Crystal  Symmetry  Case  Theory  Remark  Result  lab value
WMo2Se2Te4  P-6m2  neutral Mo vacancy, 36-atom host supercell, chemical potentials taken from the elemental phases  r²SCAN+rVV10  -  formation energy 3.2 eV  -
ScAuSnS2Se  Cmcm  -  PET-MAD-S 1.6 (machine-learned potential)  -  enthalpy of formation -1.0 eV per atom  -
Mg5Y6Bi  Immm  neutral Y vacancy (next to 2 Bi, 6 Mg and 6 Y), 24-atom host supercell, chemical potentials taken from the elemental phases  DFT-r2SCAN  -  formation energy 1.5 eV  -
MgS2  Pa-3  -  PBEsol+D3  doubtful: it includes the strain energy of another functional's geometry  enthalpy of formation -1.1 eV per atom  -
LaYBi2  R-3m  (11-20) surface, 4.5 Å film  PET-OMat-S (machine-learned potential)  -  specific surface energy 0.7 J/m2  -
HgIn2PbBr4  C2/m  -  SevenNet-l3i5 (machine-learned potential)  doubtful: it relaxed to a cell whose proportions differ from the given one's by over 8%  bulk modulus K 6 GPa  -
HfZrTi2Se8  -  S dopant on a Se site (next to 2 Ti and 1 Zr) in a sheet, sublattice concentration 1/32  DFT-r2SCAN  -  ΔE_sub -0.3 eV  -
Co3PtNi2  C2/m  -  r²SCAN+rVV10  doubtful: it includes the strain energy of another functional's geometry  enthalpy of formation 0.0 eV per atom  -
Sr2La2CoTe2O12  R-3  -  DFT-PBEsol  -  Voigt–Reuss–Hill shear modulus 47.81 GPa; Hill Young's modulus E_H 125.2 GPa; elastic stiffness coefficient c11 191.8 GPa; elastic stiffness coefficient c12 109.3 GPa; elastic stiffness coefficient c13 59.93 GPa; elastic stiffness coefficient c33 159.1 GPa  -
Ba2Sc2O5  Pbam  Se dopant on an O site (site 2 of 3), sublattice concentration 1/20  r²SCAN+D3(BJ)-ATM  -  ΔE_sub 4.2 eV  -
HfTaVC2  R3m  neutral Ta-on-Hf antisite, 35-atom cell, from the pure elements  DFT-HSE06  doubtful: it includes the strain energy of another functional's geometry  formation energy -0.2 eV  -
Zr3GeO  Cmcm  (110) facet, 13.4-Å-thick slab  DFT (LDA)  -  electronic density of states near the Fermi level (within about 0.2 eV) 0.691 states/eV per atom  -
Fe4IrCoGe2  P-4m2  -  DFT-r2SCAN  -  a 4.075 angstrom; lattice constant c 5.888 angstrom  -
CdSiAsP  I212121  neutral As on the P site, cell size N_atoms = 32  AM05  -  calculated max. energy gap near E_F 1.137 eV; calculated E_LUMO − E_HOMO 1.137 eV  -
Ga2SSeTe  Cm  (010) facet, 3.9-Å-thick slab  MS1  -  electron affinity χ 3.3 eV  -
Sc2Mn3Fe  P63/mmc  neutral Sc on the Fe site, cell size N_atoms = 36  DFT-r2SCAN  -  mean outward relaxation of the nearest neighbours around the defect 0.096 angstrom; displacement d_max of the most displaced host atom 0.099 angstrom  -
In2Au4BiSb  Amm2  -  DFT-HSE06  -  electronic density of states near the Fermi level (within about 0.4 eV) 0.325 states/eV per atom  -
tetragonal CeC2  -  (110) facet, 10.5-Å-thick slab  MS1  -  electron work function 2.4 eV  CeC2 (I4/mmm): work function = 2.49 eV
Zr2NbSi2  P4/mbm  (100) facet, 10.3-Å-thick slab  DFT-r2SCAN  -  electron work function 3.7 eV  -
In5GaAsSb5  P3m1  Te dopant on an As site, sublattice concentration 1/4  N12  -  calculated E_LUMO − E_HOMO 0.000 eV  -
Ag5RhCo6Al4  Fmm2  -  PET-OMat-S (machine-learned potential)  -  Debye temperature from elastic constants 303.4 K  -
Y5SnSe4  I4/m  Te dopant on a Se site, sublattice concentration 1/12  DFT-r2SCAN  -  ΔE_sub 1.0 eV  -
TiBiAl2O6  R3  neutral O vacancy (site 2 of 2), 40-atom cell  DFT-PBEsol  -  electronic density of states near the Fermi level (within about 0.4 eV) 0.336 states/eV per atom; degree of spin polarisation around E_F 79.36 %; net spin magnetization integrated over the cell 3.99 μ_B; maximum spin magnetic moment on a single atom 0.698 μ_B  -
ZrTi5Co4Si6  Amm2  -  DFT-r2SCAN  -  enthalpy of formation -0.8 eV per atom  -